Simulation summary

crystal, system, functional, remark, result
low-density a-InGaZnO4 (ρ = 5.53 g/cm³), "mean spectrum of 8 random O atoms, defect-free, melt-quenched sample 8, broadened by 1 eV, energy scale aligned to the experimental peak of ZnO", r²SCAN with half a core hole, such values missed their lab check; a learned potential made the glass, leading-edge position of the O K-edge XAS at σ_abs = 0.25 Mb 532.09 eV; O K-edge absorption centroid position in the 528–548 eV window 538.94 eV; oxygen K-edge absorption peak energy (1st of 2 peaks) 535.4 eV; O K-edge absorption peak energy (2nd of 2 peaks) 538.0 eV
"aminated m-HfO2(001) surface with bridging NH2 and bridging OH coverages of 3.8 and 3.8 nm⁻², respectively", "surface N atom (bonded to 2 H and Hf, and to C of the adsorbate; 0.7 Å above the adsorbate-free surface's top heavy atom) beside intact adsorbed hexafluoroacetylacetone (enol), adsorbate coverage of 0.95 per nm²", r²SCAN on r²SCAN+rVV10 geometries, "the surface is metastable, as it has a lower form; at best metastable, as a reacted form is lower; a bond of the surface opens", ground-state partial charge on N from Bader analysis -1.25 e; Bader charge of N with the core hole (hole charge included) -1.27 e
Rh segregated at the Σ5 (310)[001] symmetric tilt grain boundary in bcc Mo, area per solute atom of 0.78 nm², PBEsol, only its sign in r2SCAN was checked against measurements, "Rice-Wang change in work of separation per solute atom, solute left in its as-cleaved position (negative if embrittling) -0.55 eV"
solid Ce(C13H28N3)3 (C13H28N3 has SMILES CC(C)N=C([N-]C(C)C)N(C(C)C)C(C)C), "molecular solid crystallizing in P21/c, primitive cell containing 4 formula units", rev-vdW-DF2, this method missed its lab check on differences between like compounds; this functional's sublimation energies depend on the pseudopotentials, electronic sublimation energy (no vibrational corrections) 184.4 kJ/mol; Δ_subH at 298 K (approximated by static Δ_subE − 2RT) 179.4 kJ/mol; ΔE (crystal → unrelaxed gas-phase molecules) 195.2 kJ/mol; energy change upon gas-phase geometry optimization of a molecule extracted from the crystal -10.8 kJ/mol